With r2SCAN+U and HSE06, we obtain for lanthanum molybdenum oxide (LaMoO4) (I4_1/a) a highest polar longitudinal frequency of 830 cm-1.

With r2SCAN+U and HSE06, we obtain for KCo(HCO2)3 (potassium cobalt formate) (P6_322) a highest polar longitudinal frequency of 3033 cm-1.

Calculations on Li3RhH4 (Cmcm) with r2SCAN yield a highest polar longitudinal frequency of 1903 cm-1.

Calculations on LaSc(BO3)2 (R-3) with r2SCAN yield a highest polar longitudinal frequency of 1372 cm-1.

Calculations on SrGeSe3 (C2/m) with r2SCAN and r2SCAN+rVV10 yield a highest polar longitudinal frequency of 339 cm-1.

With r2SCAN and r2SCAN+rVV10, we obtain for AuBrF6 (P2_1) a highest polar longitudinal frequency of 659 cm-1.

With r2SCAN and r2SCAN+rVV10, we obtain for Cs2Hg3I8·H2O (Cm) a highest polar longitudinal frequency of 3722 cm-1.

With r2SCAN, we obtain for NbCoSn (F-43m) a highest polar longitudinal frequency of 316 cm-1.

Calculations on manganese aluminum telluride (MnAl2Te4) (I-42m) with r2SCAN+rVV10 and PBEsol+U yield a highest polar longitudinal frequency of 370 cm-1.

Calculations on La2Hf2O5Te2 (I4/mmm) with r2SCAN and r2SCAN+rVV10 yield a highest polar longitudinal frequency of 966 cm-1.

Calculations on lithium zinc oxide (Li6ZnO4) (P4_2/nmc) with r2SCAN yield a highest polar longitudinal frequency of 741 cm-1.

Calculations on indium aluminum nitride (InAlN2) (I-42d) with r2SCAN yield a highest polar longitudinal frequency of 795 cm-1.

With r2SCAN, we obtain for BaHg2O2Cl2 (P4/mbm) a highest polar longitudinal frequency of 560 cm-1.

Calculations on strontium scandium gallium sulfide (Sr2ScGaS5) (Cmc2_1) with r2SCAN yield a highest polar longitudinal frequency of 408 cm-1.

With r2SCAN, we obtain for strontium hafnium zirconium oxide (Sr4HfZr3O12) (P-1) a highest polar longitudinal frequency of 708 cm-1.

Calculations on yttrium carbide (Y4C3) (I-43d) with r2SCAN yield a highest polar longitudinal frequency of 583 cm-1.

With r2SCAN, we obtain for Bi6ZnO8(SO4)2 (C2) a highest polar longitudinal frequency of 1191 cm-1.

With r2SCAN, we obtain for La2O(CN2)2 (C2/c) a highest polar longitudinal frequency of 2120 cm-1.

Calculations on delta′-strontium metasilicate (P2_1/c) with r2SCAN yield a highest polar longitudinal frequency of 1096 cm-1.

With r2SCAN, we obtain for La2SF4 (R-3m) a highest polar longitudinal frequency of 429 cm-1.

With r2SCAN, we obtain for silver gold oxide (Ag3AuO2) (R-3m) a highest polar longitudinal frequency of 591 cm-1.

With r2SCAN and HSE06, we obtain for hexagonal perovskite Ba3TmRu2O9 a highest polar longitudinal frequency of 730 cm-1.

Calculations on FeAlO(PO4) (P2_1/c) with r2SCAN+U and HSE06 yield a highest polar longitudinal frequency of 1221 cm-1.

Calculations on barium copper tungsten oxide (Ba2CuWO6) (I4/mmm) with r2SCAN and HSE06 yield a highest polar longitudinal frequency of 746 cm-1.